According to DFT-HSE06, LuYPAsO<sub>8</sub> (space group I-4m2) has a calculated smallest direct gap of 6.420 eV. At the DFT-PBEsol level, Sn<sub>2</sub>ZrHfAs<sub>2</sub> (space group P4mm) shows a calculated band gap of 0.00 eV. According to DFT-r2SCAN, MnVCo6Al4 (space group I4/mmm) (remark: doubtful) has a formation energy of -0.44 eV/atom. At the DFT (LDA) level, LaAgGa2Al (space group I-4m2) shows a formation energy of -0.58 eV/atom. At the DFT-PBEsol level, GaInAsSb (space group Pmm2) (-1.5% uniaxial strain along [100]) shows an energy relative to the unstrained cell of 1.450 meV/atom and a uniaxial stress, positive in tension of -0.982 GPa. At the TM level, AgNi<sub>3</sub>N (space group Pm-3m) (-1.5% biaxial strain in the (001) plane) shows a magnetic moment of 0.13 μB/atom. According to DFT-PBEsol, Nb<sub>2</sub>Au<sub>4</sub>TlKS<sub>8</sub> (space group Pm) has a mean distance from the Au site to its 4 nearest neighbours of 2.485 Å. At the DFT-r2SCAN level, Y2Co4AlGa3 (space group Amm2) (remark: without LO-TO splitting) shows a highest zone-center phonon of 380 cm-1. According to DFT-PBEsol, BiNaSSe (space group R3m) has an elastic constant C33 of 54.52 GPa, an elastic constant C44 of 23.58 GPa, a Poisson's ratio (Hill average) of 0.253, a longitudinal speed of sound in a polycrystal of 3.560 km/s, a transverse speed of sound in a polycrystal of 2.047 km/s and an elastic Debye temperature of 231.8 K. At the HISS level, GaBa (space group R-3m) (-1.5% uniaxial strain along [11-20]) shows a volume of 39.1 Å³/atom. At the M08-HX level, ScAlN2 (space group P4/nmm) (at 3 GPa) shows a calculated smallest direct gap of 3.955 eV. At the rVV10 level, PtSnZr<sub>2</sub>S<sub>8</sub> (space group P3m1) shows a lowest optical phonon at the zone centre (negative if imaginary) of 20.15 cm⁻¹.